Calculated properties

Calculations on the acetylacetonate complex Al(acac)I2 adsorbed on the Al-terminated (100) surface of NiAl (acac: acetylacetonate) with RPBE//rev-vdW-DF2 (remark: the same calculation in rev-vdW-DF2 missed its lab check) yield an Ead (negative = bound) of -1.71 eV and a formation energy w.r.t. Al(s) + CH4(g) + H2O(g) + HI(g) + H2(g) of 0.81 eV. With GGA-PBEsol, we obtain for ruthenium atoms randomly occupying tantalum lattice sites in NTa2 [P-3m1] (concentration 5% on the tantalum sublattice, 3.0 per 100 sites overall) a Fermi-level DOS per atom of 0.41 states/(eV atom). Calculations on the reactant complex of the gas-phase ligand exchange Rh(EtCp)(chd) + AlH3 → RhH(chd) + AlH2(EtCp) (singlet; chd: 1,3-cyclohexadiene) with ωB97M-V//ωB97X-D3(BJ) (remark: not checked against measurements) yield an enthalpy relative to the separated reactants at 298 K of -51.4 kJ/mol. Calculations on a C atom occupying an O lattice site in monoclinic O2Zr [P21/c] (on O bonded to 4 Zr at 2.21 Å on average, magnetization 1 μB per cell at charge -1 and 0 μB per cell at charge -2) with DD-r²SCAN (remark: one charge is never the lowest (negative U); such values missed their lab check) yield a vertical emission energy for radiative electron capture at charge state -1 of 1.79 eV and a vertical optical ionization energy, electron to the conduction band, initial charge state -2 of 3.71 eV. Calculations on the reaction BCl3(g) → BCl2* + Cl* (dissociative adsorption) at the two atoms of one dimer (bare Ge and bare Ge) on otherwise Cl-saturated Ge(001)(2×1) (in-plane supercell area 2.56 nm²) with RPBE//r²SCAN+rVV10 (remark: not checked against measurements) yield an E_ads before reaction (negative = bound) of 0.26 eV and an overall reaction energy, from the separated reactants to the product of 0.06 eV. Calculations on the cleavage of the Si–N bond by H3PO4 in water for the SiF3-NHCH3 cluster model of SiCN (associative pathway, 3 additional explicit waters, etchant concentration 1 mol/L) with ωB97M-V/C-PCM//B3LYP-D4 (remark: this method missed its lab check) yield a reactant-complex free energy at 25 °C, referenced to the free reactants of 32.0 kJ/mol, a Gibbs free energy of the first intermediate (adduct) relative to the separated reactants at 25 °C of 11.9 kJ/mol, a Gibbs free energy of TS2 (2 H transfers) relative to the separated reactants at 25 °C of 23.0 kJ/mol, a G(INT2, adduct) − G(separated reactants) at 25 °C of -47.5 kJ/mol, a Gibbs energy of the third activated complex (Si-O bond forming) minus the summed Gibbs energies of the individual reactants at 25 °C of -28.9 kJ/mol and a relative Gibbs energy of intermediate 3 (adduct, 25 °C, separated reactants = 0) of -64.7 kJ/mol. With r²SCAN, we obtain for an O atom (bonded to 4 In; 2.61 Å from the defect) at an O vacancy holding two H (charge 0; as two H on metals; the missing O was bonded to 3 In and 1 Zn; nearest metals In at 2.2 Å, Zn at 2.2 Å, In at 2.3 Å, In at 2.5 Å and Ga at 3.2 Å) in amorphous In-Ga-Zn oxide (In:Ga:Zn = 4:1:1) (remark: such values missed their lab check; a learned potential made the glass) a C_Q(¹⁷O) of 1.84 MHz and an EFG asymmetry parameter η of 0.65. With LC-ωPBE-D3(BJ)/SMD//B3LYP-D4, we obtain for the cleavage of the Ge–Si bond by HF in water for the Ge(SiH3)(OH)2-SiH3 cluster model of SiGe (no further explicit waters, etchant at 1 mol/L, direct path with no adduct) (remark: this method missed its lab check) a reactant-complex free energy at 25 °C, referenced to the free reactants of -2.6 kJ/mol, a Gibbs free energy of the transition state (Ge–F formation, Ge–Si cleavage and H transfer) relative to the separated reactants at 25 °C of 180.0 kJ/mol and a G(product complex) − G(separated reactants) at 25 °C of -41.2 kJ/mol.